First-principles data

tetragonal Ti$_{4}$Rh$_{5}$Al in P4/mmm was studied in r2SCAN meta-GGA, where its colour parameter L* equals 75, its CIELAB a* equals 3, its CIELAB yellow-blue coordinate b* equals 0.00 and its chroma (C*$_{ab}$) equals 3. Within r2SCAN meta-GGA, cubic NdBe$_{13}$ in Fm$\bar{3}$c is found to have a colour parameter L* of 73, a CIELAB a* of 1, a CIELAB yellow-blue coordinate b* of 3 and a chroma (C*$_{ab}$) of 3. Within r2SCAN meta-GGA, Sr2Pt4GeSi3 in P-4m2 is found to have a colour parameter L* of 83, a CIELAB a* of 2, a CIELAB yellow-blue coordinate b* of 13 and a chroma (C*$_{ab}$) of 13. Within r2SCAN meta-GGA, tetragonal Sr$_{2}$PdGa$_{3}$Al$_{4}$ in P$\bar{4}$m2 is found to have a colour parameter L* of 80, a CIELAB a* of -3, a CIELAB yellow-blue coordinate b* of -1 and a chroma (C*$_{ab}$) of 3. Within r2SCAN meta-GGA, monoclinic Ca$_{2}$Mo$_{2}$Si$_{2}$C in C2/m is found to have a colour parameter L* of 75, a CIELAB a* of -2, a CIELAB yellow-blue coordinate b* of -2 and a chroma (C*$_{ab}$) of 3. orthorhombic Zr$_{3}$Ni$_{4}$Ge$_{4}$ in Immm was studied in r2SCAN meta-GGA, where its colour parameter L* equals 76, its CIELAB a* equals 0.00, its CIELAB yellow-blue coordinate b* equals 1 and its chroma (C*$_{ab}$) equals 1. Within r2SCAN meta-GGA, tetragonal NdCoAsO in P4/nmm is found to have a colour parameter L* of 66, a CIELAB a* of 1, a CIELAB yellow-blue coordinate b* of 6 and a chroma (C*$_{ab}$) of 6. tetragonal Pd$_{4}$B in I4$_{1}$/amd was studied in r2SCAN meta-GGA, where its colour parameter L* equals 82, its CIELAB a* equals 0.00, its CIELAB yellow-blue coordinate b* equals 6 and its chroma (C*$_{ab}$) equals 6. Within r2SCAN meta-GGA, cubic Ni$_{3}$TiTe$_{4}$ in P$\bar{4}$3m is found to have a colour parameter L* of 64, a CIELAB a* of 8, a CIELAB yellow-blue coordinate b* of -11 and a chroma (C*$_{ab}$) of 14. rhombohedral SrCa$_{2}$Pt$_{7}$B$_{2}$ in R$\bar{3}$m was studied in r2SCAN meta-GGA, where its colour parameter L* equals 81, its CIELAB a* equals 1, its CIELAB yellow-blue coordinate b* equals 8 and its chroma (C*$_{ab}$) equals 8. orthorhombic Sr$_{2}$PtSn$_{3}$ in Fmmm was studied in r2SCAN meta-GGA, where its colour parameter L* equals 74, its CIELAB a* equals 2, its CIELAB yellow-blue coordinate b* equals 4 and its chroma (C*$_{ab}$) equals 5. tetragonal SrMgZnSn$_{2}$ in I$\bar{4}$m2 was studied in r2SCAN meta-GGA, where its colour parameter L* equals 80, its CIELAB a* equals -5, its CIELAB yellow-blue coordinate b* equals 2 and its chroma (C*$_{ab}$) equals 5.